DFT-r2SCAN predicts that NiIr2Pt in P4mm has a C11 of 544 GPa, a C12 of 158 GPa, a C13 of 203 GPa, a C33 of 369 GPa, a C44 of 176 GPa and a C66 of 141 GPa. DFT-r2SCAN gives Ca3LaZn8 in R3m a resistivity × MFP, worst axis of 19.2 ×10⁻¹⁶ Ω m². r²SCAN+U predicts that CrSb3(PO4)6 in R3 has a mean atoms-in-molecules (AIM) charge on Cr of 2.04 e, a mean atoms-in-molecules (AIM) charge on Sb of 3.31 e, a mean atoms-in-molecules (AIM) charge on P of 3.91 e and a mean atoms-in-molecules (AIM) charge on O of -1.48 e. DFT-HSE06 gives CsFe2Br8 in C2/m a calculated band gap of 0.0 eV.